r2SCAN gives hole self-trapping in alpha-strontium orthophosphate [R-3m, no. 166] a self-trapping energy EST of 0.99 eV, a level energy relative to the VBM (E − E_VBM) of 2.85 eV, a lattice distortion energy of 1.86 eV and a hopping barrier of 0.06 eV.
r2SCAN with HSE06 band edges predicts that a lithium antisite on the tantalum site (Li_Ta) in beta-lithium orthotantalate has a ZPL energy for hole capture by the -4 charge state of 3.23 eV, a Franck-Condon shift dFC for capture of a hole by a center of charge -4 of 1.19 eV, an average phonon energy for hole capture in charge state -4 of 63 meV, a lower bound on the HR factor for hole capture at charge -4 of 18.9, a classical activation energy for non-radiative capture of a hole by the defect with charge -4 of 0.88 eV and a PL peak position for radiative hole capture by the -4 charge state of 2.04 eV.